Calculated properties

We ran GGA-PBEsol on a neutral Va_Hf center in AlTi2HfN in Cmcm (30-atom supercell, referenced to the pure elements) and found that its defect formation energy is 3.96 eV.
We ran r2SCAN+rVV10 on a neutral Al_Ga center (site 4 of 4) in Al3Ga4InN8 in Cm (32-atom supercell, referenced to the pure elements) (remark: doubtful: it includes the strain energy of another functional's geometry) and found that its defect formation energy is -1.91 eV.
We ran r²SCAN on a neutral As-on-Sb antisite (site 4 of 4) in In5GaAs2Sb4 in P1 (36-atom cell, from the pure elements) and found that its defect formation energy is -0.21 eV.
We ran HSE on a neutral P_N center in Ga4NP3 in P3m1 (32-atom supercell, referenced to the pure elements) (remark: doubtful: it includes the strain energy of another functional's geometry) and found that its defect formation energy is -1.42 eV.
We ran r2SCAN+rVV10 on a neutral Ga-on-Fe antisite in Fe3GaSn2 in P6/mmm (36-atom cell, from the pure elements) (remark: doubtful: it includes the strain energy of another functional's geometry) and found that its defect formation energy is 1.03 eV.
We ran AM05 on a neutral Va_In center (site 3 of 3) in ordered In0.375Al0.625N in Cm (48-atom supercell, referenced to the pure elements) (remark: doubtful: it includes the strain energy of another functional's geometry) and found that its defect formation energy is 6.14 eV.
When a neutral Al_Cu center in AlZnCu2Te4 in I-42m (32-atom supercell, referenced to the pure elements) is calculated with MACE-MPA-0 (machine-learned potential), the defect formation energy is -1.12 eV.
When a neutral Va_Cu center (next to 4 Cu, 4 Mg and 4 Pd) in Cu3Pd3Mg2 in Pmmm (32-atom supercell, referenced to the pure elements) is calculated with PET-OMAD-S (machine-learned potential), the defect formation energy is 0.84 eV.